Within r2SCAN meta-GGA, the (100) surface plane of CoTe3 [P21/c, monoclinic] (slab: large) is found to have a COOH adsorption energy (r2SCAN) of -0.37 eV, a HCOO adsorption energy (r2SCAN) of -0.87 eV and an E_ads(COOH) − E_ads(HCOO) (r2SCAN) of 0.5 eV. Within r2SCAN meta-GGA, the (001) surface of Ag4Bi7As8 [P21/m] (slab: large) is found to have a COOH adsorption energy (r2SCAN) of -0.92 eV, a HCOO adsorption energy (r2SCAN) of -0.88 eV and an E_ads(COOH) − E_ads(HCOO) (r2SCAN) of -0.05 eV. The (0001) surface plane of GaCo5Sb2 [P63mc, hexagonal] (slab: large) was studied in r2SCAN meta-GGA, where its COOH adsorption energy (r2SCAN) equals -0.24 eV, its HCOO adsorption energy (r2SCAN) equals -0.40 eV and its E_ads(COOH) − E_ads(HCOO) (r2SCAN) equals 0.16 eV. Within r2SCAN meta-GGA, the (001) surface plane of FeCu2S3 [Cc, monoclinic] (slab: large) is found to have a COOH adsorption energy (r2SCAN) of -0.89 eV, a HCOO adsorption energy (r2SCAN) of -1.11 eV and an E_ads(COOH) − E_ads(HCOO) (r2SCAN) of 0.22 eV. The (20-1) surface plane of Ga2Ag3Te5 [C2, monoclinic] (slab: large) was studied in r2SCAN meta-GGA, where its COOH adsorption energy (r2SCAN) equals -0.80 eV, its HCOO adsorption energy (r2SCAN) equals -0.66 eV and its E_ads(COOH) − E_ads(HCOO) (r2SCAN) equals -0.14 eV. The (0001) surface of NiCu2In4Sn2 [P-3m1] (slab: large) was studied in r2SCAN meta-GGA, where its COOH adsorption energy (r2SCAN) equals -0.37 eV, its HCOO adsorption energy (r2SCAN) equals -1.28 eV and its E_ads(COOH) − E_ads(HCOO) (r2SCAN) equals 0.91 eV. The (0001) surface plane of CuSe [P-3m1, trigonal] (slab: large) was studied in r2SCAN meta-GGA, where its COOH adsorption energy (r2SCAN) equals 0.05 eV, its HCOO adsorption energy (r2SCAN) equals -0.30 eV and its E_ads(COOH) − E_ads(HCOO) (r2SCAN) equals 0.35 eV. Ag2CsTe2 [I4/mmm, tetragonal] (slab: large) was studied in r2SCAN meta-GGA, where its COOH adsorption energy (r2SCAN) equals -0.58 eV. Within r2SCAN meta-GGA, the (01-12) surface plane of VSeS [R3m, rhombohedral] (slab: large) is found to have a COOH adsorption energy (r2SCAN) of -0.09 eV, a HCOO adsorption energy (r2SCAN) of -1.07 eV and an E_ads(COOH) − E_ads(HCOO) (r2SCAN) of 0.98 eV. The (100) surface of ReTe3 [Im-3] (slab: large) was studied in r2SCAN meta-GGA, where its COOH adsorption energy (r2SCAN) equals -0.98 eV, its HCOO adsorption energy (r2SCAN) equals -1.49 eV and its E_ads(COOH) − E_ads(HCOO) (r2SCAN) equals 0.51 eV. Within r2SCAN meta-GGA, In6Cu2Ni [P-3m1, trigonal] (slab: large) (remark: −1.06 eV on another face) is found to have a COOH adsorption energy (r2SCAN) of -0.59 eV. Within r2SCAN meta-GGA, the (0001) surface plane of GeAs [R3m, rhombohedral] (slab: large) is found to have a COOH adsorption energy (r2SCAN) of -0.39 eV, a HCOO adsorption energy (r2SCAN) of -0.47 eV and an E_ads(COOH) − E_ads(HCOO) (r2SCAN) of 0.07 eV. Within r2SCAN meta-GGA, the (111) surface plane of Fe3MnN4 [P-43m, cubic] (slab: large) is found to have a COOH adsorption energy (r2SCAN) of -1.65 eV, a HCOO adsorption energy (r2SCAN) of -2.40 eV and an E_ads(COOH) − E_ads(HCOO) (r2SCAN) of 0.75 eV.